{"formula": "Ba2 F6 Zn1", "sg": "Cmce", "xc": "r2SCAN meta-GGA", "shear modulus μ [GPa]": 29, "Young's modulus [GPa]": 77}
{"formula": "Ge1 H2 Mg1 O4", "sg": "Fdd2", "xc": "r2SCAN+rVV10", "shear modulus μ [GPa]": 116, "Young's modulus [GPa]": 283}
{"formula": "LuZn3", "sg": "Cmcm", "xc": "r2SCAN meta-GGA", "shear modulus μ [GPa]": 44, "Young's modulus [GPa]": 112}
{"formula": "Ga1 Rh3 Y2", "sg": "R-3m", "xc": "r2SCAN meta-GGA", "shear modulus μ [GPa]": 51.4, "Young's modulus [GPa]": 137}